With r²SCAN+rVV10, we obtain for La,Ta co-doped antipolar orthorhombic Pbca Hf₀.₅Zr₀.₅O₂ with 12.5% La and 12.5% Ta on the cation sites (zero external stress, random alloy modelled by one Hf₁₂Zr₁₂La₄Ta₄O₆₄ SQS) an effective coordination number of La of 6.8, a mean bond length of La of 2.369 Å, an effective coordination number of Hf of 6.7, a mean bond length of Hf of 2.143 Å, an effective coordination number of Zr of 6.7 and a mean bond length of Zr of 2.154 Å. With r²SCAN+rVV10, we obtain for orthorhombic Hf₀.₅Zr₀.₅O₂ (Pbcn, nonpolar) doped with 6.25 cation% La and 3.12 anion% F (zero external stress, random alloy modelled by one Hf₁₅Zr₁₅La₂O₆₂F₂ SQS) an effective coordination number of La of 6.2, a mean bond length of La of 2.374 Å, an effective coordination number of Hf of 5.8, a mean bond length of Hf of 2.084 Å, an effective coordination number of Zr of 5.7 and a mean bond length of Zr of 2.093 Å. Calculations on polar orthorhombic (Pca21) HfO2 with La on 6.25% of the cation sites, Al on 6.25% of the cation sites and compensating vacancies on 3.12% of the O sites (stress-free, one quasi-random Hf28La2Al2O62 cell) with r²SCAN+rVV10 (remark: the polar phase is strongly distorted) yield an effective coordination number of La of 7.2, a mean bond length of La of 2.423 Å, an effective coordination number of Hf of 6.4, a mean bond length of Hf of 2.119 Å, an effective coordination number of Al of 4.8 and a mean bond length of Al of 1.890 Å. Calculations on tetragonal (P42/nmc) Hf0.5Zr0.5O2 with La on 6.25% of the cation sites and Ta on 6.25% of the cation sites (clamped to the polar phase's (001) plane at 0% biaxial strain, in its own lowest orientation, one quasi-random Hf14Zr14La2Ta2O64 cell) with r²SCAN+rVV10 (remark: the tetragonal cell is distorted, and is tetragonal only on average) yield an effective coordination number of La of 7.8, a mean bond length of La of 2.413 Å, an effective coordination number of Hf of 6.5, a mean bond length of Hf of 2.131 Å, an effective coordination number of Zr of 6.4 and a mean bond length of Zr of 2.142 Å. With r²SCAN+rVV10, we obtain for the polar orthorhombic Pca2_1 phase of ZrO₂ with 12.5% of its cations replaced by La clustered on neighbouring sites and 3.12% of its O sites vacant for charge compensation (fully relaxed Zr₂₈La₄O₆₂ supercell) (remark: the polar phase is strongly distorted) an effective coordination number of La of 6.8, a mean bond length of La of 2.405 Å, an effective coordination number of Zr of 6.4, a mean bond length of Zr of 2.142 Å, an effective coordination number of O of 3.2 and a mean bond length of O of 2.156 Å. Calculations on monoclinic HfO₂, space group P21/c, with La on 12.5% and Mo on 6.25% of cation sites (zero external stress, random alloy modelled by one Hf₂₆La₄Mo₂O₆₄ SQS) with r²SCAN+rVV10 (remark: the monoclinic phase is strongly distorted) yield an effective coordination number of La of 6.8, a mean bond length of La of 2.396 Å, an effective coordination number of Hf of 6.1, a mean bond length of Hf of 2.109 Å, an effective coordination number of Mo of 5.3 and a mean bond length of Mo of 1.892 Å. With r²SCAN+rVV10, we obtain for lanthanum-doped Hf₀.₅Zr₀.₅O₂, antipolar orthorhombic phase (Pbca), 6.25% of cation sites doped, 1.56% of oxygen sites vacant as compensation (on a (001) polar-phase template at +2% epitaxial strain, in its own energetically favored orientation, one Hf₁₅Zr₁₅La₂O₆₃ quasirandom configuration) an effective coordination number of La of 6.5, a mean bond length of La of 2.402 Å, an effective coordination number of Hf of 6.7, a mean bond length of Hf of 2.146 Å, an effective coordination number of Zr of 6.6 and a mean bond length of Zr of 2.158 Å. With r²SCAN+rVV10, we obtain for non-polar orthorhombic (Pbcn) HfO2 with La on 6.25% of the cation sites and Mo on 3.12% of the cation sites (stress-free, one quasi-random Hf29La2MoO64 cell) an effective coordination number of La of 6.4, a mean bond length of La of 2.387 Å, an effective coordination number of Hf of 5.8, a mean bond length of Hf of 2.084 Å, an effective coordination number of Mo of 5.2 and a mean bond length of Mo of 1.897 Å.